Calculated properties

Cu at the Rh(111)/α-Al$_{2}$O$_{3}$(0001) coincidence interface with Al-terminated α-Al$_{2}$O$_{3}$, solute at its lowest-energy site, one per 0.75 nm², with Al$_{2}$O$_{3}$ strained -2.2% and -2.2% to fit a 3:1 surface-cell match at 30° rotation by r²SCAN (remark: an idealized interface, with no sites tried inside the Al2O3; the host has moments that may be an artifact) -> smallest Cu-O spacing around the Cu solute 2.49 Å, smallest Cu-Al spacing around the Cu solute 2.53 Å, smallest Cu-Rh spacing around the Cu solute 2.60 Å, Bader partial charge of the Cu impurity atom 0.18 e, site volume of the Cu solute from Voronoi tessellation 13.5 Å3